Computed values

(101)-oriented α-cristobalite SiO2 with 4.9 single surface silanol groups per square nanometer, etch step (*O)TiF3 + HF(g) → *OH + TiF4(g) (HF breaking the last Ti-O back bond; once the site has reacted with 2 HF; Ti in place of the reacting Si atom; the site also has a dative bond to *OH), 1.63 nm² slab model | HSE06-D3(BJ)//r²SCAN+rVV10 (remark: r2SCAN+rVV10 missed its lab check on barriers; a better way to the gas may need less; a higher saddle may lie on the way) | effective activation energy Ea,eff (largest rise from any state to any subsequent state, desorption included) 1.04 eV
(110) surface of molybdenum carrying 3.6 I per nm² on the terrace, etch step *MoI3 + *I → MoI4(g) (the Mo is an adatom, and takes I from the terrace), A = 1.12 nm² per surface cell | r²SCAN+rVV10 (remark: not checked against measurements; the open-shell product is less sure) | Ea,overall (largest rise from any state to a later one, incl. desorption) 6.98 eV
inward diffusion of C at the Ru(0001) surface, 1.7 C atoms/nm², from its most stable site on the surface to that up to 2.15 Å deep | RPBE on rescaled rev-vdW-DF2 geometries | overall electronic energy barrier (w/o ZPVE) 1.55 eV
mono-F-terminated Si(100)-(2×1) (one F bonded to each dimer atom), etch step (*Si)2(*SiF)Si• + ClF3(g) → (*Si)2(*SiF)SiF + ClF2(g) (the dangling bond taking F from ClF3), A = 1.18 nm² per surface cell | HSE06-D3(BJ)//r²SCAN+rVV10 (remark: this method missed its lab check on barriers; a structure isn't fully relaxed; no saddle was found; other bonds change too; semilocal DFT tends to lower or remove radicals' barriers) | Ea,overall (largest rise from any state to a later one, incl. desorption) 2.25 eV
outward diffusion of H at the Ir(100) surface, 1.7 H atoms/nm², from its most stable site 2.15 to 4.3 Å deep to that up to 2.15 Å deep | rev-vdW-DF2 (remark: the real surface reconstructs, unlike this one) | overall electronic energy barrier (w/o ZPVE) 0.43 eV | ZPE-corrected barrier minus uncorrected barrier 0.13 eV | pre-exponential factor k0 of the rate coefficient at 300 °C 3.1e+12 s⁻¹
fluorinated m-HfO2(-111), F areal density 18.3 × 10¹⁴ cm⁻², ligand transfer F* + SiCl2(CH3)2 → Cl* + SiFCl(CH3)2, which hands Cl to a top Hf atom (originally bonded to 5 F and 3 O), A = 1.31 nm² per surface cell | HSE06-D3(BJ)//r²SCAN+rVV10 (remark: r2SCAN+rVV10 missed its lab check on barriers; a lower path may exist; includes a rearrangement after desorption; the starting site has a lower form; the surface is metastable, as it has a lower form) | Ea,overall (largest rise from any state to a later one, incl. desorption) 1.43 eV